DFT results

[ωB97X-D3(BJ)] ReCl₅ + CH₃ → ReCl₄ + CH₃Cl (abstraction, gas phase): Re–Cl bond distance (reacting bond, first reactant) = 2.29 Å, Mayer bond index for the Re-Cl bond that reacts in the first reactant = 1.04, first reactant's Hirshfeld charge on rhenium = 0.46 e
[optB86b-vdW on r²SCAN geometries] molybdenum mononitride (Pnma, No. 62), K diffusing by the vacancy mechanism, on the Mo site, paired with a V_Mo, axes b < c < a (remark: not checked against measurements; the perfect host can distort, which makes this less sure; a structure wasn't relaxed in its final electronic state): binding energy of the solute–vacancy pair (positive values mean binding) = 0.70 eV
[LAK on r²SCAN geometries] Tl-doped ZnO (P63mc, 6.25% of Zn sites substituted, 2.6×10²¹ cm⁻³), neutral dopants on a regular lattice, r2SCAN cell of the dopant-free crystal, SOC off (remark: not checked against measurements): mean energy of the Tl s level in the conduction band (above the valence band edge) = 1.94 eV, bottom of the Tl s level in the conduction band (above the valence band edge) = 1.25 eV, top of the Tl s level in the conduction band (above the valence band edge) = 2.21 eV, filling of the Tl s level in the conduction band = 38 %, share on Tl of the Tl s level in the conduction band = 33 %
[HSE06] a-In-Ga-Zn-O (In:Ga:Zn = 4:1:1) containing an H_i defect, N = 174 atoms, sample 3, EF − E_CBM = 0, with respect to ½H₂ (remark: a learned potential made the glass; not checked against measurements): defect formation energy at the lowest-energy site, q = +1 = -1.30 eV
[RPBE//rev-vdW-DF2] BH3 adsorbed on Rh(111) precovered with 2.5 Me-amd per nm², 1.57 nm² cell, Me-amd: N,N'-dimethylacetamidinate (remark: the same calculation in rev-vdW-DF2 missed its lab check on clean surfaces): adsorption energy (negative values indicate binding) = -1.86 eV
[RPBE on rescaled r²SCAN geometries] Ta₅N₆ (P6₃/mcm, No. 193), O at an interstitial site (Oᵢ), H₂O/H₂ atmosphere at 1 bar per gas, in the absence of compound formation (remark: not checked against measurements; the real crystal is probably full of vacancies, unlike this ideal one): log₁₀ solubility of O (O/host atomic ratio) at 100 °C = -48.0, log₁₀ solubility of O (O/host atomic ratio) at 400 °C = -27.8, log₁₀ solubility of O (O/host atomic ratio) at 800 °C = -18.2
[LAK on r²SCAN geometries] amorphous In-Ga-Zn oxide (In:Ga:Zn = 5:1:6), In atom (bonded to 5 O; 3.86 Å from the defect) at interstitial H (charge +1; as a hydroxyl; nearest metals Zn at 2.4 Å, Ga at 2.6 Å, Zn at 2.6 Å, Zn at 2.7 Å and In at 2.8 Å) (remark: such values missed their lab check, which had only other elements; a learned potential made the glass): quadrupole coupling constant C_Q of ¹¹⁵In = -256 MHz
[r2SCAN] monoclinic hafnium oxide (P2₁/c, No. 14), complex of W on the Hf site and H at an interstitial site (W_Hf–Hᵢ), M_tot = 1 μ_B at q = 0, M_tot = 2 μ_B at q = -1: mass-weighted lattice relaxation ΔQ between the 0 and -1 charge states = 3.26 amu^½ Å, maximum atomic displacement between charge states 0 and -1 = 0.27 Å
[HSE06] cubic yttrium oxide, Fe on the Y site (FeY), charge -1, spin 2, on the Y site with 6 O at a mean 2.28 Å, about Ci symmetry: spin population summed over all Fe atoms = 3.77 electrons, spin population summed over all O atoms = 0.22 electrons, spin population summed over all Y atoms = 0.01 electrons
[RPBE-D3//r²SCAN+rVV10] CF2 adsorbed on α-cristobalite SiO2(101) with 4.9 Cl per nm², coverage 0.61 per nm², intact (remark: not checked against measurements; at best metastable, as a reacted form is lower in r2SCAN+rVV10): E_ads (negative for stable adsorption) = -0.10 eV
[LAK on r²SCAN geometries] amorphous Ga-Zn-O with Ga:Zn = 5:1, Ga atom (bonded to 4 O; 3.52 Å from the defect) at an O vacancy holding one H (charge +1; as H on metal; the missing O was bonded to 2 Ga and 1 Zn; nearest metals Ga at 2.0 Å, Ga at 2.0 Å, Zn at 2.6 Å, Ga at 3.1 Å and Ga at 3.3 Å) (remark: such values missed their lab check; a learned potential made the glass; the sign means little, as η is near 1): ⁷¹Ga C_Q = -9.5 MHz
[rev-vdW-DF2] the reaction Hf(N(CH3)2)CpN* → HfCpN* + N(CH3)2* on Hf/N-terminated HfN(100) (remark: this method missed its lab check): ETS − EIS, with the adsorbed reactant as initial state = 1.43 eV